Computed values

Hf₂Co₆B (space group P4/mmm, #123) was studied in r²SCAN+rVV10, where its density of electronic states g(E) within roughly 0.4 eV on either side of the Fermi level equals 0.499 states/eV per atom, its spin polarization ratio near the Fermi energy equals -70.14 % and its largest local magnetic moment (spin contribution) equals 0.880 μB.
The (111) surface plane of Rb₂MnI₆ (space group Fm3̄m, #225) (film 12.8 angstroms in thickness) was studied in PBEsol+DMFT, where its calculated band-gap energy equals 0.59 eV.
The (110) surface plane of Ba₂MgBi₂ (space group Cmc2₁, #36) (film 4.8 angstroms in thickness) was studied in HSE06, where its electron affinity (EA) equals 2.14 eV.
The (100) surface plane of YOs₂Si₂ (space group I4/mmm, #139) (film 4.1 angstroms in thickness) was studied in r2SCAN, where its surface formation energy equals 2.52 J/m^2.
SrPb2Zr3F18 (space group Immm) was studied in HSE06 (remark: doubtful: it includes the strain energy of another functional's geometry), where its ΔH_mix relative to SrZrF₆ (Fm3̄m) and PbZrF₆ (Fm3̄m) equals 0.153 meV atom⁻¹.
Within PBEsol, a neutral palladium-on-silver antisite (Pd_Ag) in V₂PdAgS₄ (space group P3̄m1, #164) (relative to the pure elements, supercell of 32 atoms) is found to have a formation energy E_f of -0.27 eV.
A neutral Ni vacancy in Sc4PdNi2Ag (space group R-3m) (32-atom cell) was studied in HSE06, where its density of electronic states g(E) within roughly 0.4 eV on either side of the Fermi level equals 0.540 states/eV per atom.
KH₂NiPO₅ (space group Pmn2₁, #31) was studied in r2SCAN, where its magnetization M equals 0.20 μB per atom.